r²SCAN gives Ba24Zr3TcO31F (P4mm) a formation energy per atom of -2.90 eV/atom.
r²SCAN gives NiAs-type RhBi a formation energy per atom of -0.19 eV/atom.